Calculations on the (11-20) surface plane of AlInNSb (space group P3m1, no. 156) (3.9 Å thin film) with PBEsol yield a specific surface energy of 0.2 J/m^2.
Calculations on the (001) surface plane of orthorhombic lithium magnesium nitride (7.5 Å thin film) with PBEsol yield a specific surface energy of 1.9 J/m^2.